DFT results

At the HSE06 on r2SCAN+rVV10 geometries level, monoclinic (P21/c) ZrO2 with uncompensated vacancies on 1.56% of the O sites (clamped to the polar phase's (001) plane at 0% biaxial strain, in its own lowest orientation, Zr32O63 cell) (remark: not checked against measurements) shows a highest occupied level relative to that of the polar Pca2_1 film, aligned at the anions of -0.06 eV and a conduction-band-minimum shift from the polar Pca21 film's value, anion-aligned of -0.20 eV.
According to r²SCAN, an O atom (of a hydroxyl; neighbours Ga at 1.84 Å (which has 4 O), Zn at 2.00 Å (4 O); H at 0.973 Å; 0.97 Å from the defect) at interstitial H (charge +1; as a hydroxyl; nearest metals Ga at 2.5 Å, Zn at 2.6 Å, Ga at 3.2 Å, Zn at 3.3 Å and Ga at 3.3 Å) in amorphous gallium-zinc oxide (2:1 Ga:Zn) (remark: not checked against measurements; a learned potential made the glass; includes a lasting rearrangement of the glass; without the cell's charged background, about 0.2 eV higher per unit of positive charge; with the core hole its sign may differ) has an initial-state O 1s core-level shift (CLS) from the mean O binding energy in the defect-free film of 0.76 eV and a change in the atom's initial-state O 1s binding energy on introducing the defect of 0.41 eV.
At the PW6B95-D3(BJ)//ωB97X-D3(BJ) level, an intermediate of the gas-phase abstraction IrF6 + GeH3 → IrF5 + GeH3F (triplet, with both the old and the new bonds, off the path) (remark: not checked against measurements; strong spin-orbit coupling is left out) shows an enthalpy relative to the separated reactants at 298 K of -348.6 kJ/mol.
According to HSE, a regular Si-Si bond with added 2 F near the interface of SiO2 on relaxed Si0.25Ge0.75(001) (0.7 Å into the Si0.25Ge0.75 from interface 2) (remark: one site in one model; not checked against measurements) has a total detachment energy of 2 F to free atoms at unchanged charge state 0 of 9.16 eV, a dissociation energy into 2 free F atoms, Fermi level at the VBM of Si$_{0.25}$Ge$_{0.75}$ of 9.16 eV, a binding energy w.r.t. 2 gas-phase F atoms (positive when bound), mid-gap Fermi level of Si$_{0.25}$Ge$_{0.75}$ of 9.16 eV and an E$_{bind}$ (positive = bound) referenced to 2 F atoms in vacuum, E$_F$ = E$_C$ of Si$_{0.25}$Ge$_{0.75}$ of 9.16 eV.
At the rev-vdW-DF2 level, decomposition of adsorbed CHCHCO to adsorbed C$_2$H$_2$ and adsorbed CO on the Ir(100) surface shows a breaking C–C bond length in the transition state of 1.70 Å, an imaginary frequency of the transition state (magnitude, rigid slab) of 264 1/cm, a Bader charge on the adsorbate in the transition state (net) of -0.52 e and a ΔZPE‡ (forward) of -0.03 eV.
According to r²SCAN, an O atom (bonded to 4 Zn; 3.84 Å from the defect) at an O vacancy holding one H (charge +1; as H on metal; the missing O was bonded to 2 In and 2 Zn; nearest metals Zn at 2.0 Å, In at 2.2 Å, Zn at 2.3 Å, In at 2.4 Å and In at 2.8 Å) in amorphous indium-zinc oxide (1:5 In:Zn) (remark: such values missed their lab check; a learned potential made the glass) has a ¹⁷O QCC (C_Q) of 2.14 MHz and an EFG asymmetry parameter η of 0.83.
According to ωB97M-V//ωB97X-D3(BJ), the gas-phase protolysis Pt(CH3)3Cp + CH3SH → Pt(CH3S)(CH3)2Cp + CH4 (remark: this method missed its lab check on activation energies) has a singlet TS enthalpy relative to isolated reactants (T = 298 K) of 145.4 kJ/mol.
At the transition-state theory on PBE0-D3(BJ) with Lindemann falloff level, the gas-phase reaction Ni(CH2CHCH2)Cp → NiHCp + CH2CCH2 (remark: the same calculation in ωB97M-V missed its lab check on main-group rates; the saddle lies below the separated products; a bond opens before this saddle, over an unknown barrier; the products need a change of spin) shows a common logarithm of an upper bound to k in s⁻¹ at 300 °C, N$_2$ bath gas at 100 Pa of -2.9.
At the HSE06 on r2SCAN geometries level, an O atom (bonded to 2 Ga and 1 Zn; 3.73 Å from the defect) at interstitial H (charge -1; as H on metal; nearest metals Zn at 1.6 Å, Zn at 1.7 Å, Zn at 2.8 Å, Zn at 2.8 Å and Ga at 2.9 Å) in a-InGaZnO (In:Ga:Zn = 1:3:6) (remark: such values missed their lab check; a learned potential made the glass; usually not the lowest form at this charge; includes a lasting rearrangement of the glass) shows a ¹⁷O QCC (C_Q) of 6.21 MHz.
At the r2SCAN-D4//ωB97X-D3(BJ) level, the gas-phase adduct of ScClF2 with HF preceding protonolysis to ScF3 and HCl (multiplicity = 1) (remark: not checked against measurements) shows an enthalpy relative to the separated reactants at 298 K of -83.7 kJ/mol.
At the r2SCAN+rVV10 level, the etch step Cl(g) → Cl (on its neighbour Si), with none of the surface's bonds parted (the first reaction of Cl• near the Si-Si back bond of (*GeCl)(*Si)2SiCl) on Cl-terminated Si$_{0.5}$Ge$_{0.5}$(100)-(2×1) surface with one Cl per dimer atom (near the site: one Si atom starts bonded to Si at 2.35, Ge at 2.38, Ge at 2.40, Ge at 2.40 Å, 1.22 nm² cell) (remark: its electronic state is in doubt; one random arrangement of the alloy; the etchant has already bound at the start; the saddle may be that of another motion) shows a zero-point energy correction to the activation barrier, measured from the initial state of the path of -0.01 eV.
At the r2SCAN on HSE06 geometries level, the $\mathrm{V_{Si}}$–$\mathrm{Ti_{Hf}}$ center in zircon-type HfSiO$_4$ (charge -1, spin 1/2, about C2v symmetry, nucleus: Si with 4 O at 1.62 to 1.64 Å, 4.28 Å from the atom with the most spin, mean of 2 alike) (remark: the isotropic part lacks core polarization) shows a ²⁹Si a$_{iso}$ of 0.80 MHz and a b(²⁹Si) (A∥ = a + 2b) of -0.12 MHz.
According to PBE0-D3(BJ)//ωB97X-D3(BJ), gaseous Mo(N(CH3)2)Br3 (remark: the singlet is spin-contaminated, so the true gap may be twice this) has a singlet–triplet gap (E$_S$ − E$_T$) of 29.6 kJ/mol.
According to HSE, the $\mathrm{O_{i}}$–$\mathrm{Sc_{Si}}$ center in 4H-SiC (space group P6$_3$mc) (4H polytype, charge 0, spin 1/2, on the quasi-cubic site of Si, about Cs symmetry, nucleus: O with 1 C at 1.36 Å, 1 Si at 1.66 Å and 1 Sc at 2.03 Å, part of the defect, 1.36 Å from the atom with the most spin) has a ¹⁷O A-tensor eigenvalue of smallest magnitude of 0.81 MHz, a ¹⁷O A-tensor eigenvalue of intermediate magnitude of 2.00 MHz, a largest-magnitude principal value of the ¹⁷O hyperfine tensor of -38.2 MHz and an A$_{iso}$^core(¹⁷O) of 8.91 MHz.
According to rev-vdW-DF2, the reaction N$_2$O* → N$_2$* + O* on Ru(0001) precovered with 1.3 COD per nm² (1.59 nm² cell, cod: 1,5-cyclooctadiene) has a length of the breaking N-O bond in the transition state of 1.68 Å, an imaginary frequency of the transition state (magnitude, rigid slab) of 437 1/cm, a Bader charge on the adsorbate in the transition state (net) of -1.32 e and a ΔZPE‡ (forward) of -0.03 eV.
At the r²SCAN level, a Zn atom (bonded to 5 O; to 4 O without the defect; 3.86 Å from the defect) at an O vacancy (charge +2; the missing O was bonded to 4 In; nearest metals In at 2.3 Å, In at 2.5 Å, In at 2.7 Å, In at 2.8 Å and Zn at 3.1 Å) in amorphous indium-zinc oxide (1:1 In:Zn) (remark: such values missed their lab check; a learned potential made the glass; includes a lasting rearrangement of the glass) shows a QCC C_Q for Zn-67 of -20.9 MHz and an EFG asymmetry parameter η of 0.41.